Simulation summary

KLaAl4Si4 (P-3m1), no spin
functional: r²SCAN
V/N: 23.1 Å³/atom

CrSiP₂N₆ (Cm, #8)
functional: r²SCAN
V/N: 8.9 Å³/atom